Simulation summary

| Compound | Symmetry | Case | Theory | Remark | Total magnetic moment per cell [μB] | Highest spin magnetic moment among all atomic sites [μB] |
|---|---|---|---|---|---|---|
| titanium tin platinum selenide TiSn2PtSe8 | P3m1, No. 156 | In_Sn center (site 1 of 2), site fraction 1/6 | HSEsol | doubtful | 0.500 | 0.083 |
| magnesium scandium manganese oxide MgSc2MnO6 | R-3, No. 148 | Na_Mg center, site fraction 1/4 | GGA-PBEsol | - | 11 | 2.446 |
| hafnium titanium vanadium selenide Hf2TiV2Se10 | P-3m1, No. 164 | Ti_Hf^× center, 45 atoms per supercell | HISS | - | 8.521 | 1.923 |
| orthorhombic BiF3 | - | Va_F^× center (3-fold site), 32 atoms per supercell | LDA | - | 1 | 0.790 |
| CrGaSe3 | P-1 | Al substituting for Ga, 1 in 6 | rVV10 | - | 18 | 2.933 |
| thortveitite-type Ca2As2O7 | - | H_O center (site 1 of 3), site fraction 1/21 | GGA-PBEsol | - | 1 | 0.082 |
| Ag2ZnSiS4 | Pc | As substituting for S (site 2 of 4), 1 in 16 | GGA-PBEsol | - | 1 | 0.223 |
| cesium sodium thallium fluoride Cs2NaTlF6 | Fm-3m, No. 225 | Va_Cs^× center, 40 atoms per supercell | GGA-PBEsol | - | 1 | 0.041 |
| gadolinium vanadium oxide Gd2V2O7 | P-1, No. 2 | Va_Gd^× center (site 1 of 2), 44 atoms per supercell | r²SCAN | not the ground state | 54 | 6.762 |
| Mo3VS6Se2 | P-6m2, No. 187 | H_i^× center, 36 atoms per supercell | r²SCAN+rVV10 | - | 1.975 | 0.556 |
| manganese iron tantalum oxide Mn2FeTaO6 | R3, No. 146 | Va_Mn^× center (site 2 of 2), 40 atoms per supercell | r²SCAN | - | 23 | 4.278 |
| gallium aluminum arsenide GaAl7As8 | Amm2, No. 38 | Va_As^× center (site 3 of 5), 64 atoms per supercell | GGA-PBEsol | - | 1 | 0.067 |
| InWO4F | C2/m | P substituting for O (site 1 of 3), 1 in 16 | optB88-vdW | - | 1.001 | 0.335 |
| strontium bismuth vanadium oxide SrBiVO5 | P-1, No. 2 | Cl_O center (site 3 of 5), site fraction 1/20 | GGA-PBEsol | - | 1 | 0.149 |
| MgCdZn2O4 | I-4 | N substituting for O, 1 in 16 | LDA | - | 1 | 0.592 |
| MgZn4S4Te | R3m, No. 160 | As_S center (site 3 of 4), site fraction 1/16 | GGA-PBEsol | doubtful | 0.344 | 0.034 |